First-principles data

Compound & Space group & System & Method & Remark & Result \\
\hline
orthorhombic Pt$_{2}$GeSi & Pmc2$_{1}$, No. 26 & (010) face, 18.2 Å film & PBE & - & density of states within about 0.2 eV of the Fermi energy 0.385 states/eV per atom \\
WGeSi & Ibam & (100) surface, 12.0 Å film & LDA & - & density of states within about 0.2 eV of the Fermi energy 0.667 states/eV per atom \\
PtNiGeSi & P21/m & (010) surface, 5.3 Å film & r2SCAN & doubtful: the cell's symmetry or starting geometry may have kept it from a lower structure & density of states within about 0.2 eV of the Fermi energy 0.557 states/eV per atom \\
full-Heusler AlFeCo$_{2}$ & - & (110) face, 6.0 Å film & PBEsol & - & density of states within about 0.2 eV of the Fermi energy 0.823 states/eV per atom; spin polarisation in the vicinity of the Fermi level -43.24 %; highest spin magnetic moment among all atomic sites 2.694 μB \\
VW3Si8 & Immm & (010) surface, 11.8 Å film & r2SCAN+rVV10 & - & density of states within about 0.2 eV of the Fermi energy 0.503 states/eV per atom \\
AlIn3Sb2Bi2 & Fmm2 & - & PBE+D3(BJ) & - & density of states within about 0.2 eV of the Fermi energy 0.283 states/eV per atom \\
PtFe$_{3}$ & - & (111) film, about 11 Å thick & PBE & - & density of states within about 0.2 eV of the Fermi energy 1.227 states/eV per atom; spin polarisation in the vicinity of the Fermi level -52.75 %; highest spin magnetic moment among all atomic sites 2.778 μB \\
Ti4Al2CN & P-3m1 & (10-10) surface, 13.0 Å film & PBEsol & - & density of states within about 0.2 eV of the Fermi energy 0.644 states/eV per atom \\